Computed values

The reaction Si-H* + AlMeCl2 → Si-AlCl2* + CH4 (ligand exchange on a hydrogen-ended surface) on Si(100)-(2×1), with one H on each dimer atom (1.18 nm² cell) was studied in transition-state theory on rev-vdW-DF2//r²SCAN+rVV10 (remark: not checked against measurements), where its log10 of the rate constant of crossing the barrier in s⁻¹ (from the adsorbed state, 300 °C) equals 1.3 and its log10 of the rate constant of crossing the barrier in s⁻¹ (from the adsorbed state, 400 °C) equals 2.9.
a 6-layer stack of BN in Ab Bc Ab Ca Bc Ca stacking (registry given bottom first, anions in caps) was studied in DFT-LDA (remark: not checked against measurements), where its spacing between the facing atomic planes of layers 1 and 2 (from the bottom) equals 3.227 Å, its spacing between the facing atomic planes of layers 2 and 3 (from the bottom) equals 3.232 Å, its spacing between the facing atomic planes of layers 3 and 4 (from the bottom) equals 3.233 Å, its spacing between the facing atomic planes of layers 4 and 5 (from the bottom) equals 3.229 Å and its spacing between the facing atomic planes of layers 5 and 6 (from the bottom) equals 3.224 Å.
The etch step (*Ge)(*Si)Ge(OH)2 + H2O(g) + H2O(g) → (*Ge)Ge(OH)3 + *SiH + H2O(g) (H2O breaking the Ge-Si back bond, with a second H2O as the proton's relay; once the site has reacted with 1 H2O) on (100) surface of Si0.5Ge0.5 in the 2×1 reconstruction with one H at each end of every dimer (at the Ge that loses its 2.40 Å bond, starting from O at 1.79 and 1.80 Å, Si at 2.40 Å and Ge at 2.44 Å, 1.22 nm² surface cell) was studied in transition-state theory on rev-vdW-DF2//r²SCAN+rVV10 (remark: r2SCAN+rVV10 missed its lab check on barriers; a lower path may exist; one random arrangement of the alloy), where its log10 of the rate constant of crossing the barrier in s⁻¹ (from the adsorbed state, 25 °C) equals -23.0, its log10 of the rate constant of crossing the barrier in s⁻¹ (from the adsorbed state, 250 °C) equals -8.3 and its log10 of the rate constant of crossing the barrier in s⁻¹ (from the adsorbed state, 600 °C) equals -0.5.
Within PBEsol on HSE06 geometries, the Be-Be pair (Be(Al)–Be(Al)) in 2H-aluminium nitride (charge -1, spin 1/2, about Cs symmetry, nucleus: Be with 4 N at 1.77 to 1.84 Å, part of the defect, 1.77 Å from the atom with the most spin) is found to have an isotropic ⁹Be hyperfine coupling a of 3.33 MHz, an axial ⁹Be hyperfine coupling b (A∥ = a + 2b) of -0.81 MHz, a quadrupole coupling eQVzz/h of ⁹Be of 0.28 MHz and a net spin on the atom (in its Voronoi cell) of -0.003 electrons.
Within HISS, H interstitial near the m-ZrO2(001)/a-SiO2 interface (position 6.3 Å into a-SiO2 from interface 1, 1 O nearest neighbours at charge +1, 1 Si nearest neighbours at charge -1, EF at the top of the m-ZrO2 valence band, chemical potential set by H2 molecules) (remark: one site in one model; its depth differs with its charge; not checked against measurements) is found to have a formation energy (charge +1) of -2.90 eV.
Sb migration by the vacancy mechanism in Ti5Si3 in P63/mcm (starting from Sb on Ti's site and a vacancy of Ti, whose lowest pair has Sb moved to Si's site, rich limits set by the pure elements or spontaneous vacancies, ignoring other compounds) was studied in PBEsol on r²SCAN geometries (remark: the same calculation in r2SCAN missed its lab check; an upper bound; diffusion in real samples may be far faster), where its activation energy of diffusion with equilibrium vacancies (Ti-rich) equals 4.99 eV and its activation energy of diffusion with equilibrium vacancies (Si-rich) equals 3.65 eV.
Within r²SCAN ΔSCF on r²SCAN+rVV10 geometries, a surface Zr atom (bonded to 6 O, and to O of the adsorbate; 1.4 Å below the adsorbate-free surface's top heavy atom; one of 3 alike) beside intact adsorbed W(CO)6 on bare m-ZrO2(-111) surface (coverage = 0.75/nm2) (remark: its lab check passed, but had no case like this; its calibration, in a metal, may not carry over; less sure, as electrons probably drifted into a level that the hole pulls down; less sure for a transition metal in a compound) is found to have a core-level Zr 3d5/2 binding energy (from the vacuum level of the adsorbate-free surface, calibrated to one measured line) of 186.74 eV.
An O atom (neighbours Ga at 1.83 Å (which has 4 O), Zn at 1.95 Å (4 O), Zn at 1.98 Å (4 O); 2.85 Å from the defect) at an O vacancy with one H 3.9 Å away (charge -1; as H on metal; the missing O was bonded to 1 In, 2 Ga and 1 Zn; the metals nearest to the vacant site are Zn at 1.5 Å, Ga at 1.8 Å, Ga at 2.1 Å, Zn at 2.6 Å and In at 3.6 Å) in amorphous indium gallium zinc oxide with an atomic ratio of In:Ga:Zn = 2:3:1 was studied in HSE06 on r²SCAN geometries (remark: such values missed their lab check; a learned potential made the glass; metals trap two of the electrons, and in HSE06 such forms are almost never as stable as charge +1), where its quadrupole coupling C_Q of ¹⁷O equals 5.49 MHz and its field-gradient asymmetry η equals 0.20.
The F-vacancy pair (F(O)–V(O)) in alpha-quartz silicon(IV) oxide in P3_221, trigonal (overall spin moment 0 μB when the defect charge is +1, 1 μB when it is 0) was studied in HISS, where its mass-weighted displacement ΔQ between the charge states (+1/0) equals 4.74 amu^½ Å and its largest displacement of an atom between the charge states (+1/0) equals 0.74 Å.
Within ωB97M-V//ωB97X-D3(BJ), the gas-phase addition MoO2Cl2 + HBr → MoO(OH)BrCl2 is found to have a Eckart tunneling factor at the highest transition state (100 °C) of 1.9, a Eckart tunneling factor at the highest transition state (200 °C) of 1.5, a Eckart tunneling factor at the highest transition state (300 °C) of 1.3 and a Eckart tunneling factor at the highest transition state (400 °C) of 1.2.
Within r²SCAN+rVV10, Zn/Ta co-substituted rutile TiO2 (1 Zn and 2 Ta per 16 f.u., each replacing one Ti) (energetically most favorable arrangement found, stress-free monoclinic cell (Cm), referred to ideal rutile axes with a ≤ b) (remark: not checked against measurements; the rutile cell can't hold a distortion that may lower it) is found to have a lattice constant a of 4.614 Å, a lattice constant b of 4.614 Å, a lattice constant c of 2.972 Å and a volume per formula unit of 31.64 Å³.
AlH(CH3)2 adsorbed on Al-terminated θ-CuAl2(001) precovered with 2.2 dmap per nm² (1.83 nm² cell, dmap: 1-dimethylamino-2-propoxide) was studied in rev-vdW-DF2 (remark: this method missed its lab check on clean surfaces; the layer rearranges into a higher form than its reference, and a lower one may exist; the clean surface's cell may differ in width; it binds differently on the clean surface), where its change in adsorption energy from the clean surface (positive if weaker) equals 0.18 eV.